Simulation summary

PBEsol on r²SCAN geometries gives an extra Sr atom in organosilicate glass (SiCOH) with one methyl group to each Si (mean over cells' lowest sites) (remark: not checked against measurements; the glass is a bond-switching model) a transition level (0/2+) above Ev of 3.16 eV.
DFT-r2SCAN predicts that CsGa7 (R-3m) (r2SCAN structure) has an a-axis ρ₀λ figure of merit in the constant-mean-free-path approximation of 35.7 ×10⁻¹⁶ Ω m², a (ρ₀λ)_c, constant mean free path of 202 ×10⁻¹⁶ Ω m² and a product of bulk resistivity and electron mean free path ρ0λ (constant λ, conductivity averaged over directions) of 49.2 ×10⁻¹⁶ Ω m².
CCSD(T)//ωB97X-D3(BJ) gives the gas-phase dissociative electron attachment e⁻ + BMeCl2 → BCl2 + CH3⁻ (remark: not checked against measurements) a minimum energy thermochemically required for the reaction at 0 K of 4.44 eV.
HSE06 (relaxed in HSE06) predicts that O-vacancy defect in low-density a-InGaZnO4 (5.53 g cm⁻³) (mean over sites) (remark: a learned potential made the glass; not checked against measurements; the RPA puts such levels lower in energy; some of its traps are shallow in r2SCAN, and may ionise in a larger cell) has a transition level (0/2+) below Ec of 0.13 eV, a +2/0 defect level depth below the conduction band edge (positive = below EC), after any hop to a lower-energy site in each charge state of 0.01 eV and a +2/0 charge transition level below the conduction-band edge, without any site change between charge states of 0.21 eV.